Computed values

compound & symmetry & system & functional & remark & result \\
\hline
Mo$_2$S$_6$Ta & - & neutral sulfur vacancy (next to 2 Mo and 1 Ta) in a sheet, 27-atom host supercell & r2SCAN meta-GGA & - & density of states N(E) averaged over approximately E$_F$ ± 0.4 eV 0.241 states/eV per atom \\
tetragonal AuTa$_3$(110) surface & P4/mmm, tetragonal & 4.8 Å thick film & DFT (PBEsol) & - & density of states N(E) averaged over approximately E$_F$ ± 0.2 eV 0.984 states/eV per atom \\
trigonal BaO$_6$PtRu & P312, trigonal & neutral copper in an interstitial position, 27-atom simulation cell, with respect to the elemental phases & DFT (PBEsol) & doubtful & energy of formation 0.1 eV \\
orthorhombic GaIn$_3$P$_3$Sb(010) surface & Amm2, orthorhombic & 20.9 Å thick film & mBEEF & doubtful: it includes the strain energy of another functional's geometry & surface formation energy 0.7 J/m^2 \\
cubic HfNi$_4$Rh & F$\bar{4}$3m, cubic & substitutional platinum impurity at the rhodium site, 1-in-4 replacement & optB86b-vdW & - & density of states N(E) averaged over approximately E$_F$ ± 0.4 eV 1.307 states/eV per atom \\
In2Ga2AlN5 & Cm & - & r2SCAN meta-GGA & - & formation enthalpy -0.6 eV/atom \\
orthorhombic Ge$_4$Hf$_2$O$_{16}$TiZr & Pmm2, orthorhombic & - & r2SCAN meta-GGA & - & effective mass of electrons 1.03 m₀ \\
rhombohedral CrMgO$_3$ & R$\bar{3}$, rhombohedral & - & PBEsol+DMFT & - & highest long-lived on-site d-electron moment in the paramagnetic (PM) phase 1.935 μB; largest instantaneous d-electron local moment 2.313 μB \\
hexagonal Ag$_3$Al$_2$Sc & P6$_3$/mmc, hexagonal & neutral carbon in an interstitial position, 36-atom simulation cell, with respect to the elemental phases & DFT-LDA & doubtful: it includes the strain energy of another functional's geometry & energy of formation 0.9 eV \\
hexagonal MoN$_2$Zn(11$\bar{2}$0) surface & P6$_3$/mmc, hexagonal & 4.3 Å thick film & SG4 & - & ionisation energy 4.1 eV \\
Mg2ScSbO6 & R3 & neutral Sb vacancy, 40-atom cell, from the pure elements & optB88-vdW & doubtful: it includes the strain energy of another functional's geometry & energy of formation 12.5 eV \\
rhombohedral AuBa$_2$P(11$\bar{2}$0) surface & R$\bar{3}$m, rhombohedral & 4.6 Å thick film & WC & doubtful: it includes the strain energy of another functional's geometry & surface formation energy 0.5 J/m^2 \\